First-principles data

With RPBE, we obtain for Ta segregated at the Σ3 (111)[1-10] symmetric tilt grain boundary in fcc Cu (one solute atom per 0.66 nm²) (remark: the same calculation in r2SCAN missed its lab check) an energy change on moving the solute from a substitutional site in bulk Cu to the most stable segregation site of -0.02 eV.